Simulation summary

monoclinic Mg5Ag2 (C2/c) by r2SCAN -> product of resistivity and electron mean free path along the least favourable axis 15.3 ×10⁻¹⁶ Ω m²
orthorhombic In3Ga9Al2 (Immm) by r2SCAN -> product of resistivity and electron mean free path along the least favourable axis 14.0 ×10⁻¹⁶ Ω m²
Zr3TaFe4 (P4/mmm) by r2SCAN -> product of resistivity and electron mean free path along the least favourable axis 20.1 ×10⁻¹⁶ Ω m²
orthorhombic V6GaSn (Amm2) by r2SCAN -> product of resistivity and electron mean free path along the least favourable axis 33.3 ×10⁻¹⁶ Ω m²
LaCo2In5 (Immm) by r2SCAN -> product of resistivity and electron mean free path along the least favourable axis 42.3 ×10⁻¹⁶ Ω m²
orthorhombic Sr5YZn6 (Cmmm) by r2SCAN -> product of resistivity and electron mean free path along the least favourable axis 25.4 ×10⁻¹⁶ Ω m²
MnCo3Si4 (R3) by r2SCAN -> product of resistivity and electron mean free path along the least favourable axis 611 ×10⁻¹⁶ Ω m², spin polarisation of the current 96 %
monoclinic Pd4CuAl (C2/m) by r2SCAN -> product of resistivity and electron mean free path along the least favourable axis 12.8 ×10⁻¹⁶ Ω m²